Calculated properties

1. Si(110) surface with its remaining dangling bonds terminated by H, reaction B(CH3)3(g) → B(CH3)2* + CH3* (dissociative adsorption) at two bonded surface atoms (bare Si and bare Si), 1.25 nm² cell: HSE06-D3(BJ)//r2SCAN+rVV10 (remark: not checked against measurements) adsorption energy before reaction (negative if bound) -0.43 eV, reaction energy relative to the separated reactants -2.05 eV
2. NH2/NH3-terminated AlN(0001), with NH2 on 3/4 and NH3 on 1/4 of the topmost Al atoms, reaction N-H* + Hf(OtBu)4 → N-Hf(OtBu)3* + tBuOH (Hf(OtBu)4 = tetrakis(tert-butoxo)hafnium), 1.00 nm² cell: r2SCAN+rVV10 (remark: crowded by its periodic images; the polar slab has an unscreened field) q_B(reacting Hf, TS) from Bader charge analysis 2.66 e, q_B(reacting O, TS) from Bader charge analysis -1.22 e